Calculated properties

formula; symmetry; functional; remark; E_form [eV atom⁻¹]
AuCu2Sn; Ama2; TPSS; doubtful: it includes the strain energy of another functional's geometry; -0.02
TbCoNiP3; I4/mmm; PBE; -; -0.83